{"formula": "Y3RuO7", "sg": "C2221, No. 20", "xc": "r2SCAN", "mean phonon frequency (Y) [cm-1]": 180, "mean phonon frequency (Ru) [cm-1]": 262, "mean phonon frequency (O) [cm-1]": 417}
{"formula": "ZnBe2S3", "sg": "Fdd2, No. 43", "xc": "r2SCAN", "mean phonon frequency (Zn) [cm-1]": 162, "mean phonon frequency (Be) [cm-1]": 487, "mean phonon frequency (S) [cm-1]": 292}
{"formula": "Ag2CdSiTe3S", "sg": "Cm, No. 8", "xc": "r2SCAN+rVV10", "mean phonon frequency (Ag) [cm-1]": 77, "mean phonon frequency (Cd) [cm-1]": 88, "mean phonon frequency (Si) [cm-1]": 327, "mean phonon frequency (Te) [cm-1]": 110, "mean phonon frequency (S) [cm-1]": 249}
{"formula": "Al2Se2S", "sg": "I41md", "xc": "r2SCAN+rVV10", "mean phonon frequency (Al) [cm-1]": 316, "mean phonon frequency (Se) [cm-1]": 155, "mean phonon frequency (S) [cm-1]": 215}
{"formula": "AgMgZnF6", "sg": "C2/c", "xc": "r2SCAN", "mean phonon frequency (Ag) [cm-1]": 145, "mean phonon frequency (Mg) [cm-1]": 344, "mean phonon frequency (Zn) [cm-1]": 189, "mean phonon frequency (F) [cm-1]": 285}
{"formula": "BaZn2Si2O7", "sg": "Cmcm", "xc": "r2SCAN", "mean phonon frequency (Ba) [cm-1]": 91, "mean phonon frequency (Zn) [cm-1]": 187, "mean phonon frequency (Si) [cm-1]": 587, "mean phonon frequency (O) [cm-1]": 486}
{"formula": "SrScSi4N7", "sg": "P63mc, No. 186", "xc": "r2SCAN", "mean phonon frequency (Sr) [cm-1]": 120, "mean phonon frequency (Sc) [cm-1]": 280, "mean phonon frequency (Si) [cm-1]": 525, "mean phonon frequency (N) [cm-1]": 615}
{"formula": "Li8Bi2PdO10", "sg": "C2/m, No. 12", "xc": "r2SCAN", "mean phonon frequency (Li) [cm-1]": 342, "mean phonon frequency (Bi) [cm-1]": 158, "mean phonon frequency (Pd) [cm-1]": 199, "mean phonon frequency (O) [cm-1]": 390}
{"formula": "ZnPdGaO4", "sg": "C2/m, No. 12", "xc": "r2SCAN", "mean phonon frequency [cm-1]": 343, "Debye temperature of the mean phonon frequency [K]": 658, "widest phonon gap [cm-1]": 7, "zero point energy [meV/atom]": 63.8, "isochoric specific heat at 298 K [J/(g K)]": 0.446}
{"formula": "Li(NH3)B3H8", "sg": "Cc, No. 9", "xc": "r2SCAN+rVV10", "mean phonon frequency (Li) [cm-1]": 351, "mean phonon frequency (B) [cm-1]": 605, "mean phonon frequency (N) [cm-1]": 488, "mean phonon frequency (H) [cm-1]": 1448}
{"formula": "Fe2Sc2O7", "sg": "Fd-3m, No. 227", "xc": "r2SCAN+U", "mean phonon frequency [cm-1]": 336, "Debye temperature of the mean phonon frequency [K]": 644, "widest phonon gap [cm-1]": 0, "zero point energy [meV/atom]": 62.4, "isochoric specific heat at 298 K [J/(g K)]": 0.690}
{"formula": "Ba2Ni3F10", "sg": "C2/m", "xc": "r2SCAN+U", "mean phonon frequency (Ba) [cm-1]": 99, "mean phonon frequency (Ni) [cm-1]": 239, "mean phonon frequency (F) [cm-1]": 279}
{"formula": "BaFe2OS2", "sg": "Pmmn, No. 59", "xc": "r2SCAN", "mean phonon frequency (Ba) [cm-1]": 93, "mean phonon frequency (Fe) [cm-1]": 182, "mean phonon frequency (O) [cm-1]": 379, "mean phonon frequency (S) [cm-1]": 235}
{"formula": "TaW3", "sg": "Fm-3m", "xc": "r2SCAN", "mean phonon frequency (Ta) [cm-1]": 166, "mean phonon frequency (W) [cm-1]": 161}
{"formula": "Cr23C6", "sg": "Fm-3m, No. 225", "xc": "r2SCAN", "mean phonon frequency (Cr) [cm-1]": 246, "mean phonon frequency (C) [cm-1]": 517}
{"formula": "Mg2Cu", "sg": "Fddd, No. 70", "xc": "r2SCAN", "mean phonon frequency (Mg) [cm-1]": 209, "mean phonon frequency (Cu) [cm-1]": 135}
{"formula": "FeAl2TeO8", "sg": "Cmmm, No. 65", "xc": "r2SCAN+U", "mean phonon frequency (Fe) [cm-1]": 366, "mean phonon frequency (Al) [cm-1]": 402, "mean phonon frequency (Te) [cm-1]": 268, "mean phonon frequency (O) [cm-1]": 520}
{"formula": "K2S3O6", "sg": "Pnma, No. 62", "xc": "r2SCAN", "mean phonon frequency (K) [cm-1]": 113, "mean phonon frequency (S) [cm-1]": 502, "mean phonon frequency (O) [cm-1]": 475}
{"formula": "CsBeF3", "sg": "Pnma, No. 62", "xc": "r2SCAN", "mean phonon frequency (Cs) [cm-1]": 60, "mean phonon frequency (Be) [cm-1]": 709, "mean phonon frequency (F) [cm-1]": 284}
{"formula": "RbLuBeF6", "sg": "P21/m, No. 11", "xc": "r2SCAN", "mean phonon frequency (Rb) [cm-1]": 89, "mean phonon frequency (Lu) [cm-1]": 142, "mean phonon frequency (Be) [cm-1]": 720, "mean phonon frequency (F) [cm-1]": 301}
{"formula": "Sr2InMoO6", "sg": "P21/c, No. 14", "xc": "r2SCAN+U", "mean phonon frequency (Sr) [cm-1]": 131, "mean phonon frequency (In) [cm-1]": 184, "mean phonon frequency (Mo) [cm-1]": 261, "mean phonon frequency (O) [cm-1]": 389}
{"formula": "FeCo3Al4", "sg": "P4/mmm, No. 123", "xc": "r2SCAN", "mean phonon frequency (Fe) [cm-1]": 210, "mean phonon frequency (Co) [cm-1]": 231, "mean phonon frequency (Al) [cm-1]": 326}
{"formula": "TaSbF10", "sg": "P-1", "xc": "r2SCAN+rVV10", "mean phonon frequency (Ta) [cm-1]": 173, "mean phonon frequency (Sb) [cm-1]": 247, "mean phonon frequency (F) [cm-1]": 329}
{"formula": "SrIrP", "sg": "P213", "xc": "r2SCAN", "mean phonon frequency (Sr) [cm-1]": 117, "mean phonon frequency (Ir) [cm-1]": 118, "mean phonon frequency (P) [cm-1]": 324}